DFT results

Task: estimate the DFT (PBEsol) result for Pd$_{5}$Al (Pnma, #62).
Answer: electron–phonon coupling constant λ 0.18, share of the total EPC constant due to the three lowest-frequency phonon branches 9 %, critical temperature for superconductivity 0.00 K, superconducting critical temperature T$_{c}$ (anisotropic calculation) 0.00 K, renormalized Sommerfeld coefficient γ$_{0}$(1 + λ$_{ep}$) 10 mJ/(K² mol of formula units) and spin-summed density of states at the Fermi energy 0.61 per eV per atom